At the r2SCAN level, Ag2ZnGeS4 (Pc) shows a density of 4.645 g/cc, a mean distance to the closest neighbouring atom of 2.317 Å, a unit-cell parameter a of 6.482 Å, a lattice parameter b of 6.646 Å, a lattice constant c of 10.28 Å and a β (conventional cell) of 128.9 °. In the lab, Ag2ZnGeS4 (tetragonal) shows a density of 4.6799 g/cm³ (calculated from X-ray cell).